Simulation summary

[LDA] 6R-tantalum diselenide, I_Se (site 3 of 4), 1 in 16: electronic density of states near the Fermi level (within about 0.4 eV) = 0.470 states/eV per atom
[LDA] Cs2MoOCl5 (100) [I4mm, #107], 3.6 Å film: valence band maximum below the vacuum level = 4.97 eV
[rVV10] ZrTaSeTe3 [P3m1, #156], neutral V_Te (site 2 of 3), 24-atom cell: electronic density of states near the Fermi level (within about 0.4 eV) = 0.633 states/eV per atom
[LDA] Cd2SeTe [P3m1, #156], I_Te, 1 in 9 (remark: doubtful: it includes the strain energy of another functional's geometry): substitution energy = 0.05 eV
[PBEsol] MgNi4P2 [R-3m], (10-11) surface, 9.7 Å film: electronic density of states near the Fermi level (within about 0.2 eV) = 0.594 states/eV per atom
[PBEsol] TaVCr4Mo2 [P-4m2]: volume per atom = 13.2 A^3/atom
[r2SCAN] RbMgBi (100) [P4/nmm, #129], 12.4 Å film: valence band maximum below the vacuum level = 3.43 eV
[SOGGA] cubic ReO3 [Pm-3m], P substituting for O, 1 in 24 (remark: doubtful: it includes the strain energy of another functional's geometry): substitution energy = 4.45 eV
[BEEF-vdW] SrPd2P4, slab model of the (100) surface, about 10 Å thick (on the ordered crystal's own axes): electronic density of states near the Fermi level (within about 0.2 eV) = 0.171 states/eV per atom
[HSE06] Mg2SiO4 [P-3m1], Pt substituting for Mg (site 2 of 2), 6.25% Pt: cell parameter a = 5.968 Å, c = 4.806 Å, average distance from the dopant site to its 6 nearest neighbors = 2.236 Å, relative change in volume per atom = 1.504 %
[r2SCAN] FeW3B4 [Pc, #7]: calculated density = 13.51 g/cc, avg. NN distance rNN = 2.064 Å, cell parameter a = 4.386 Å, b-axis lattice constant = 4.389 Å, c = 8.587 Å, β (conventional cell) = 104.6 degrees
[r2SCAN+SOC] tetragonal tungsten(VI) oxide [P4/ncc, #130], In_W, 25% In: calculated energy separation between the highest filled and lowest empty states = 0.000 eV
[r2SCAN+D3(BJ)-ATM] CuGe2P3 [Cc, #9]: volume per atom = 18.9 A^3/atom
[PBEsol] MgZn3SeTe3 [Cm, #8], neutral Mg_i, 32-atom cell, from the pure elements: energy of formation = 0.36 eV
[optB88-vdW] SrPt2In2 [P-1]: electronic density of states near the Fermi level (within about 0.4 eV) = 0.482 states/eV per atom
[PBEsol] CoAuCu4Sn6 (100) [C2/m, #12], 18.7 Å film: γ_surf = 1.15 J m-2
[HISS] CoCu2Al2 [I4mm], (110) surface, 6.3 Å film: electronic density of states near the Fermi level (within about 0.2 eV) = 0.234 states/eV per atom, largest on-site spin moment = 1.878 μ_B
[PET-OMat-S (machine-learned potential)] Co3Cu [P4/mmm], (110) surface, 5.2 Å film: γ_surf = 2.30 J m-2
[SCAN] Rh2Al5 [P6_3/mmc, #194] (remark: doubtful: it includes the strain energy of another functional's geometry): enthalpy of formation = -0.91 eV atom⁻¹
[PET-OMat-S (machine-learned potential)] PtNiF2 [R-3m, #166]: volume per atom = 16.3 A^3/atom
[r2SCAN] NbRhAl2 (110) [P4/mmm, #123], 6.2 Å film: work function φ = 4.43 eV
[DD-r2SCANH] Li4Sr3Si2N6 [C2/m, #12], neutral V_Si, 45-atom cell (remark: doubtful): calculated widest gap in the density of states around EF = 0.817 eV
[SevenNet-l3i5 (machine-learned potential)] Be4CdZn3Te8 [P3m1, #156]: Hill shear modulus = 18.80 GPa, VRH Young's modulus = 49.10 GPa, stiffness matrix element C11 = 66.39 GPa, stiffness matrix element C12 = 32.66 GPa, stiffness matrix element C13 = 22.34 GPa, stiffness matrix element C33 = 92.56 GPa
[AM05] Nb3WC4 [R-3m], Mo substituting for W, 1 in 4 (remark: doubtful: it includes the strain energy of another functional's geometry): substitution energy = -0.21 eV